Task: estimate the r2SCAN meta-GGA result for an In atom (bonded to 6 O; 3.66 Å from the defect) at an O vacancy (charge 0; the missing O was bonded to 1 In and 2 Ga; nearest metals Ga at 1.3 Å, Ga at 1.4 Å, In at 2.6 Å, Ga at 3.3 Å and In at 3.7 Å) in non-crystalline In-Ga oxide of metal composition In:Ga = 1:5 (remark: such values missed their lab check, which had only other elements; a learned potential made the glass; the sign means little, as η is near 1).
Answer: quadrupole coupling C_Q of ¹¹⁵In 210 MHz and field-gradient asymmetry η 0.99

Task: estimate the DD-PBE0 on HSE06 geometries result for a C-on-N substitution paired with a Ti-on-Al substitution in aluminum nitride (charge -1, spin 1/2, about Cs symmetry, nucleus: Ti with 1 C at 1.93 Å and 3 N at 2.02 to 2.10 Å, part of the defect and with the most spin) (remark: not checked against measurements; the sign means little, as η is near 1).
Answer: quadrupole coupling eQVzz/h of ⁴⁷Ti -32.0 MHz

Q: What does PBEsol ΔSCF on r²SCAN+rVV10 geometries give for an O atom (bonded to C, and to Hf of the surface) of intact adsorbed CO on bare m-HfO<sub>2</sub>(001) surface (adsorption density 0.95 nm⁻²) (remark: its lab check passed, but had no case like this; the surface is metastable, as it has a lower form; a bond of the surface opens)?
A: The core-level O 1s binding energy (from the vacuum level of the adsorbate-free surface, calibrated to one measured line) is 538.06 eV and the core-level O 1s binding-energy shift (relative to the substrate's own line) is 1.87 eV.

Task: estimate the DLPNO-CCSD(T)/CBS//B3LYP-D4 plus ωB97M-V/SMD solvation result for the transformation of HF plus SiF(OH)<sub>2</sub>(GeH<sub>3</sub>) into SiF<sub>2</sub>(OH)<sub>2</sub> plus GeH<sub>4</sub> under aqueous conditions (un-ionized molecules at 1 M in pure water, without explicit solvation) (remark: checked against only a few measurements; the continuum hydrates HF too weakly).
Answer: Gibbs energy of reaction at 25 °C -138.4 kJ/mol

Q: What does r2SCAN meta-GGA give for wurtzite-type GaN with indium substituted on 16.7% of the cation sites ((0001) film, equibiaxial strain +2%, one SQS realization (Ga<sub>40</sub>In<sub>8</sub>N<sub>48</sub>), lowest unconstrained path found for polarization switching in 48 f.u.) (remark: not checked against measurements)?
A: The switching barrier is 101.6 meV per formula unit.

Task: estimate the r2SCAN meta-GGA result for a Ca-on-La substitution paired with a Mg-on-Al substitution in rhombohedral perovskite lanthanum aluminate (ground-state configuration in each charge state) (remark: the pair may not be bound; one charge would lose its carrier to a band; not checked against measurements).
Answer: transition level above valence band (0/-2) -0.14 eV

Q: What does rev-vdW-DF2 give for an ordered monolayer of the amine C10H6F17N (R-NH2 → RNH2*, R = 1H,1H,2H,2H-perfluorodecyl) on unmodified TiN (100) surface (molecules packed at 3.2 per nm², 2 to a cell) (remark: this kind of calculation missed its lab check)?
A: The monolayer thickness (from the uncoated surface's top atom to the molecules', not counting H) is 13.5 Å.

Task: estimate the r²SCAN+rVV10 on rev-vdW-DF2 geometries result for an ordered monolayer of the carboxylic acid C8H8O2 (R-COOH → RCOO* + ½ H2, R = benzyl) on bare W(110) (4.72 molecules per nm², 2 per cell) (remark: this kind of calculation missed its lab check; such changes were mostly too negative; a carboxylate has bent over, and binds through its carbon too).
Answer: change in work function on coating -1.59 eV

Q: What does BEEF-vdW on rescaled rev-vdW-DF2 geometries give for subsurface interstitial F under the Si-terminated hexagonal MoSi2(10-11) surface (the most weakly bound atom of an adsorbed layer of 5.6 F atoms/nm² (4 per cell), with the others left on the surface, most stable site 2.15 to 4.3 Å deep) (remark: the same calculation in rev-vdW-DF2 missed its lab check on pure metals; metastable, as a structure with a displaced host atom lies lower)?
A: The energy relative to F on the surface is 5.20 eV.

Task: estimate the r²SCAN with semicore states result for a Zn atom (bonded to 4 O at 1.90 to 2.00 Å) in amorphous In-Ga-Zn oxide (In:Ga:Zn = 1:4:1) (defect-free, quenched sample 5) (remark: such values missed their lab check; a learned potential made the glass).
Answer: quadrupole coupling C_Q of ⁶⁷Zn -14.1 MHz

Q: What does HSE06 hybrid DFT give for a V_O–H pair near the SiO<sub>2</sub>/GaN heterointerface on the polar faces (interface 1, GaN (0001) (Ga face)/amorphous SiO<sub>2</sub>, d = 1.2 Å into the SiO<sub>2</sub>) (remark: one site in one model; the passivant doesn't stay bonded at the defect; includes a wider rearrangement of the stack; not checked against measurements)?
A: The binding energy (positive if bound) relative to a free H atom (Fermi level at the VBM of GaN) is 4.12 eV and the binding energy (positive if bound) relative to a free H atom (Fermi level at mid-gap of GaN) is 2.52 eV.

Q: What does rev-vdW-DF2 give for the reaction Ni(CH2CHCH2)(Cp)* → Ni(Cp)* + CH2CHCH2* on Al/Ni-terminated NiAl(110) precovered with 22.4 Ni per nm² (0.94 nm² cell) (remark: this method missed its lab check on clean surfaces' barriers; the surface itself rearranges; the program warned about an electronic state; an adsorbate's ring lies on the surface, and has nearly left its metal; an adsorbed state may be short-lived; the layer rearranges into a higher form than its reference, and a lower one may exist; only an estimate, as no saddle converged)?
A: The activation barrier from the adsorbed reactant is 0.19 eV.

Q: What does RPBE on r²SCAN geometries give for La migration by the vacancy mechanism in CoSi2 (Fm-3m) (on Si's site, paired with a vacancy of Si) (remark: not checked against measurements; a structure wasn't relaxed in its final electronic state; an upper bound; activation energies built on it missed their lab check)?
A: The migration barrier (in all three dimensions) is 3.35 eV.

Task: estimate the HSE06 (partly with r²SCAN force constants) + T-matrix and Boltzmann transport result for Br on O's site in ZnInGaO4 (R3m) (ordered model, (1 Ga + 3 Zn)-coordinated O site, charge +1, no free-carrier scattering, 1e20 defects/cm³, 300 K, relaxation-time approximation) (remark: the same calculation in r2SCAN missed its lab check on dopants that give free carriers; the defect's scattering is probably a little low; the real, disordered material conducts heat much less well).
Answer: phonon frequency (below which 50% of the heat is carried) 1.3 THz and phonon mean free path (below which 50% of the heat is carried) 210 nm

Q: What does HSE06 on r²SCAN geometries give for a Ga atom (bonded to 6 O; 3.55 Å from the defect) at an O vacancy (charge +2; the missing O was bonded to 2 In and 1 Ga; nearest metals In at 2.2 Å, In at 2.2 Å, Ga at 2.9 Å, In at 3.1 Å and Ga at 3.2 Å) in non-crystalline In-Ga oxide of metal composition In:Ga = 2:1 (remark: such values missed their lab check; a learned potential made the glass)?
A: The quadrupole coupling C_Q of ⁷¹Ga is 19.0 MHz.

Q: What does r2SCAN meta-GGA give for rock salt Zn0.67Mg0.33O with S on 8.33% of the anion sites (stress-free, one quasi-random Zn32Mg16O44S4 cell) (remark: the same calculation in HSE06 missed its lab check)?
A: The computed band gap (counting any defect levels) is 2.07 eV.

Q: What does RPBE at r²SCAN's lattice give for a Li-on-Ga substitution paired with a P-on-N substitution in gallium nitride (charge -2, C3v symmetry, local vibrational mode: the 3rd highest of 7, mostly of atoms other than the defect's Li, 2-fold degenerate) (remark: may lie within the host's longitudinal optical band)?
A: The harmonic wavenumber is 734 cm-1.

Q: What does a mean-field microkinetic model on rev-vdW-DF2 (worse than guessing on published processes) give for thermal ALD of Rh on Rh(111) from Rh(EtCp)(CO)2, then CH3CH2OH (doses: 10 Pa for 2 s then 100 Pa for 10 s, with 5 s purges) (remark: this model missed its lab check; the model has no sink for the precursor's carbon, so any that stays limits growth; no growth of Rh, with solid C favoured; that may be false, as this functional puts deposition too far uphill; not yet steady)?
A: The net Rh growth per cycle (400 °C) is 0.047 atoms/nm².

Task: estimate the r²SCAN-D4//ωB97X-D3(BJ) result for the ligand redistribution CrO<sub>2</sub>Cl<sub>2</sub>(g) + SiH(CH<sub>3</sub>)<sub>3</sub>(g) → CrH(O)<sub>2</sub>Cl(g) + SiCl(CH<sub>3</sub>)<sub>3</sub>(g) (remark: not checked against measurements; a species has a lower, rearranged form).
Answer: reaction enthalpy at 298 K -6.5 kJ/mol

Q: What does r²SCAN with a full core hole give for the O atom (of those within 4 Å) whose 1s level changes most at an O vacancy (charge 0) in amorphous In-Ga-Zn oxide (In:Ga:Zn = 1:2:1) (remark: such values missed their lab check; a learned potential made the glass; some sites include a lasting rearrangement of the glass)?
A: The onset of the O K-edge absorption (where the cross-section reaches 0.25 Mb, with 1 eV broadening, calibrated to ZnO's measured peak, mean over 32 sites) is 531.97 eV, the onset of the O K-edge absorption (where the cross-section reaches 0.25 Mb, with 1 eV broadening, calibrated to ZnO's measured peak, lowest of 32 sites) is 530.54 eV, the onset of the O K-edge absorption (where the cross-section reaches 0.25 Mb, with 1 eV broadening, calibrated to ZnO's measured peak, highest of 32 sites) is 533.04 eV, the scatter (1σ) of the onset of the O K-edge absorption (over 32 sites) is 0.54 eV, the onset of the O K-edge absorption (where the cross-section reaches 0.25 Mb, with 1 eV broadening, calibrated to ZnO's measured peak, mean over the 7 sites where it's bonded to 2 Ga and 1 Zn) is 532.36 eV and the onset of the O K-edge absorption (where the cross-section reaches 0.25 Mb, with 1 eV broadening, calibrated to ZnO's measured peak, mean over the 3 sites where it's bonded to 2 In and 1 Ga) is 531.29 eV.

Task: estimate the rev-vdW-DF2 result for an ordered monolayer of the carboxylic acid C13H26O2 (R-COOH → RCOO* + ½ H2, R = dodecyl) on bare Cu(110) (3.72 molecules per nm², 1 per cell) (remark: not checked against measurements; a thicker slab binds a little more weakly).
Answer: reaction energy per molecule (from the uncoated surface and the gas, negative if favourable) -2.07 eV and reaction energy per area (from the uncoated surface and the gas, negative if favourable) -7.7 eV/nm²

Task: estimate the harmonic transition-state theory on r²SCAN+rVV10//rev-vdW-DF2 result for the reaction HCOOH* → CHOH* + O* on Ir(211) precovered with 1.6 acac per nm² (1.82 nm² cell, acac: acetylacetonate) (remark: the same calculation in rev-vdW-DF2 missed its lab check on clean surfaces' barriers; the layer has a lower arrangement that the search missed; counts from the reactant's rearranged layer; the top may be too high, as its layer is in a higher form than the reactant's; the search may have missed a lower arrangement of the layer).
Answer: log10 of the backward rate constant in s⁻¹ (300 °C, per site at unit coverages) -1.0

Q: What does r²SCAN+rVV10 give for one N atom on free-standing monolayer 1H-WS2 with one S vacancy in the upper face (remark: r2SCAN+rVV10 missed the one such barrier measured; a lower path may be missing; the atom probably desorbs more easily than it passes)?
A: The barrier to pass through the sheet from where it lands (from above) is 7.49 eV and the barrier to pass through the sheet from where it lands (from below) is 2.31 eV.

Q: What does r²SCAN-D4//ωB97X-D3(BJ) give for the gas-phase silylation W((CH3)3CN)2(N(CH3)2)2 + SiH4 → W((CH3)3CN)2(N(CH3)2)(SiH3) + HN(CH3)2 (remark: not checked against measurements)?
A: The activation enthalpy at 298 K (from separated reactants, singlet path) is 123.7 kJ/mol.